Computed values

When the (001) V3Cu2 surface (space group I4/mmm) (20.6 Å film) is calculated with r2SCAN meta-GGA, the average nearest-neighbor distance is 2.527 Å, the film thickness t from the outermost nuclear positions is 19.46 Å and the shortest nearest-neighbor distance is 2.481 Å.